DFT results

Task: estimate the r²SCANh result for ZnMoN2 [P63mc].
Answer: net magnetic moment μ 0.00 μB per atom